r2SCAN+rVV10 predicts that cubic Ag7RbBr12 (Im-3) has an on-site magnetic moment m_Br of 0.05 Bohr magnetons.